First-principles data

NbVGe₂Sb₂ (#99), Nb-site Sc, 1 out of 4
functional: r2SCAN+SOC
D(E) averaged from about 0.4 eV below to about 0.4 eV above E_F: 0.342 states/eV per atom

Pd2P (P31m), Zn substituting for Pd (11-fold site), 1 in 18
functional: WC
D(E) averaged from about 0.4 eV below to about 0.4 eV above E_F: 0.507 states/eV per atom

ScTaCr4 (F-43m), Zr substituting for Sc, 1 in 4
functional: HSE06 hybrid DFT
D(E) averaged from about 0.4 eV below to about 0.4 eV above E_F: 0.389 states/eV per atom

Ga₃PSb₂ (#156), Ga-site Ge (next to 1 P and 3 Sb), 8.33% Ge-doped
functional: GGA-PBEsol
D(E) averaged from about 0.4 eV below to about 0.4 eV above E_F: 0.185 states/eV per atom

Ti₂TaRuAl₄ (#25), neutral Al vacancy (site 2 of 4), simulation box of 32 atoms
functional: GGA-PBEsol
D(E) averaged from about 0.4 eV below to about 0.4 eV above E_F: 0.751 states/eV per atom

Ti₃InS₆ (#148), neutral In vacancy, simulation box of 40 atoms
functional: GGA-PBEsol
D(E) averaged from about 0.4 eV below to about 0.4 eV above E_F: 0.386 states/eV per atom

La₂Pd₄Ge₃As (#99), neutral As-on-Ge antisite defect (site 3 of 3), simulation box of 30 atoms
functional: GGA-PBEsol
D(E) averaged from about 0.4 eV below to about 0.4 eV above E_F: 0.502 states/eV per atom

Ba₃InO (#221), O-site N, 25% N-doped
functional: r2SCAN+D3(BJ)-ATM
D(E) averaged from about 0.4 eV below to about 0.4 eV above E_F: 0.761 states/eV per atom